HSE06+D3(BJ) predicts that an atomically thin sheet of triclinic indium sesquitelluride (In2Te3) (space group #1) (1-layer slab) (remark: doubtful: it includes the strain energy of another functional's geometry) has a formation energy of -0.2 eV atom⁻¹.